Au4BiSb (F-43m) was studied in r2SCAN meta-GGA, where its avg. Bader charge (Au) equals -0.25 e, its avg. Bader charge (Bi) equals 0.65 e and its avg. Bader charge (Sb) equals 0.33 e. Within r2SCAN+U, Mg5FeO6 (C2/m) is found to have an avg. Bader charge (Mg) of 1.75 e, an avg. Bader charge (Fe) of 1.39 e and an avg. Bader charge (O) of -1.69 e. Within r2SCAN meta-GGA, Mg3HfZr (P63mc) is found to have an avg. Bader charge (Mg) of 0.97 e, an avg. Bader charge (Hf) of -1.41 e and an avg. Bader charge (Zr) of -1.49 e. Within r2SCAN meta-GGA, Ca2Cu5Au5 (Pmmm) is found to have an avg. Bader charge (Ca) of 1.47 e, an avg. Bader charge (Cu) of 0.07 e and an avg. Bader charge (Au) of -0.66 e. SrAg5In2 (Immm) was studied in r2SCAN meta-GGA, where its avg. Bader charge (Sr) equals 1.42 e, its avg. Bader charge (Ag) equals -0.34 e and its avg. Bader charge (In) equals 0.15 e. Within r2SCAN+rVV10, YSnTe (P4/nmm) is found to have an avg. Bader charge (Y) of 1.74 e, an avg. Bader charge (Sn) of -0.53 e and an avg. Bader charge (Te) of -1.21 e. K2TeAt4 (I4/mmm) was studied in r2SCAN+rVV10, where its avg. Bader charge (K) equals 0.83 e, its avg. Bader charge (Te) equals 0.19 e and its avg. Bader charge (At) equals -0.46 e. Within r2SCAN+rVV10, C14H17ClN2OS2 (P-1) is found to have an avg. Bader charge (C) of 0.20 e, an avg. Bader charge (H) of 0.07 e, an avg. Bader charge (O) of -1.24 e, an avg. Bader charge (N) of -1.30 e, an avg. Bader charge (S) of 0.05 e and an avg. Bader charge (Cl) of -0.27 e.